We ran r2SCAN on BeHgS2 (Cm, monoclinic) and found that its band center of the strongest IR absorption is 441 1/cm, its IIR of the strongest band is 385 km/mol, its infrared intensity sum is 2116 km/mol and its maximum polar LO phonon wavenumber is 591 1/cm. We ran r2SCAN on C 1s in GaTi3C2 MAX phase (reference: graphite, in space group 194) and found that its core-level binding energy referenced to the Fermi level is 281.60 eV, its core-level shift (CLS) is -2.80 eV, its core-level shift in the initial-state approximation is -1.56 eV and its relaxation contribution to the binding energy shift is -1.24 eV.